First-principles data

Y10CP in R-3m, 1 + 1 superlattice; SevenNet-0 (machine-learned potential); Hill shear modulus: 9.91 GPa; Hill Young's modulus EH: 27.87 GPa; elastic stiffness c11: 65.53 GPa; elastic stiffness c12: 42.84 GPa; elastic stiffness c13: 41.44 GPa; elastic stiffness c33: 60.79 GPa
tetragonal Fe3 Ir1 Ti4 in #123; PET-OMat-S (machine-learned potential); Hill shear modulus: 73.30 GPa; Hill Young's modulus EH: 194.2 GPa; elastic stiffness c11: 278.1 GPa; elastic stiffness c12: 122.2 GPa; elastic stiffness c13: 147.6 GPa; elastic stiffness c33: 275.2 GPa
tetragonal Pt1 Ti2 in #139; EAM (force field); Hill shear modulus: 29.05 GPa; Hill Young's modulus EH: 81.80 GPa; elastic stiffness c11: 154.7 GPa; elastic stiffness c12: 139.2 GPa; elastic stiffness c13: 149.0 GPa; elastic stiffness c33: 158.1 GPa
OsRuAl4 in Pmc21, 1 + 1 superlattice; PET-MAD-S 1.6 (machine-learned potential); Hill shear modulus: 102.8 GPa; Hill Young's modulus EH: 256.0 GPa; ω_max(Γ) of the simulation cell: 443.2 cm-1; Hill-averaged Poisson ratio: 0.245; polycrystalline longitudinal sound velocity: 6.194 km s⁻¹; polycrystalline transverse sound velocity: 3.600 km s⁻¹
tetragonal Co1 Cr1 Ga1 in #107; MACE-MPA-0 (machine-learned potential); Hill shear modulus: 62.23 GPa; Hill Young's modulus EH: 160.4 GPa; elastic stiffness c11: 244.2 GPa; elastic stiffness c12: 30.55 GPa; elastic stiffness c13: 99.61 GPa; elastic stiffness c33: 189.6 GPa
tetragonal Al1 Fe3 Si2 in #123; PET-OMat-S (machine-learned potential); Hill shear modulus: 123.8 GPa; Hill Young's modulus EH: 310.6 GPa; elastic stiffness c11: 380.0 GPa; elastic stiffness c12: 130.9 GPa; elastic stiffness c13: 127.0 GPa; elastic stiffness c33: 368.9 GPa
hexagonal Ba1 O2 Sr1 in #187, 1/1 superlattice; PET-OMAD-S (machine-learned potential); Hill shear modulus: 36.71 GPa; Hill Young's modulus EH: 95.24 GPa; Hill-averaged Poisson ratio: 0.297; polycrystalline longitudinal sound velocity: 4.675 km s⁻¹; polycrystalline transverse sound velocity: 2.511 km s⁻¹; Debye characteristic temperature from elastic data: 316.6 K
monoclinic Al1 In1 Sn3 Sr2 in #12, 2/2 superlattice; SevenNet-l3i5 (machine-learned potential); Hill shear modulus: 10.28 GPa; Hill Young's modulus EH: 27.93 GPa; Hill-averaged Poisson ratio: 0.359; polycrystalline longitudinal sound velocity: 2.940 km s⁻¹; polycrystalline transverse sound velocity: 1.379 km s⁻¹; Debye characteristic temperature from elastic data: 149.5 K
monoclinic Al1 Cu2 Ga1 N2 Sr2 in #11, 2/2 superlattice; PET-MAD-S 1.6 (machine-learned potential); Hill shear modulus: 35.80 GPa; Hill Young's modulus EH: 93.56 GPa; Hill-averaged Poisson ratio: 0.307; polycrystalline longitudinal sound velocity: 4.996 km s⁻¹; polycrystalline transverse sound velocity: 2.637 km s⁻¹; Debye characteristic temperature from elastic data: 339.9 K
tetragonal Ag1 Mg2 Ru1 in #123; PET-OMAD-S (machine-learned potential); Hill shear modulus: 50.97 GPa; Hill Young's modulus EH: 131.0 GPa; elastic stiffness c11: 167.5 GPa; elastic stiffness c12: 53.03 GPa; elastic stiffness c13: 84.85 GPa; elastic stiffness c33: 132.8 GPa
monoclinic Ge1 Ir3 Si1 in #13, 2/2 superlattice; PET-OMat-S (machine-learned potential); Hill shear modulus: 81.93 GPa; Hill Young's modulus EH: 218.4 GPa; Hill-averaged Poisson ratio: 0.333; polycrystalline longitudinal sound velocity: 4.686 km s⁻¹; polycrystalline transverse sound velocity: 2.345 km s⁻¹; Debye characteristic temperature from elastic data: 316.9 K
tetragonal Pd1 Pt1 Si2 Zr1 in #119; PET-OMAD-S (machine-learned potential); Hill shear modulus: 60.18 GPa; Hill Young's modulus EH: 162.1 GPa; elastic stiffness c11: 233.1 GPa; elastic stiffness c12: 124.5 GPa; elastic stiffness c13: 150.6 GPa; elastic stiffness c33: 295.1 GPa